First-principles data

LDA run on HfZr4Se10 [C2/m, monoclinic], neutral vacant Se site (VSe) (site 3 of 5), supercell of 30 atoms (remark: doubtful: the moment doesn't fit the electron count, so bands are partly filled on this k-mesh) finished: theoretical max. energy gap near EF = 0.469 eV, theoretical HOMO-LUMO energy gap ΔEHL = 0.000 eV
HSE06+SOC run on Na2LiScCl6 [R3], neutral Cl vacancy (site 2 of 2), 40-atom cell finished: theoretical max. energy gap near EF = 4.439 eV, total magnetization of the cell = 1 μ_B, maximum site-projected spin moment = 0.510 μ_B, maximum absolute local orbital moment = 0.008 μ_B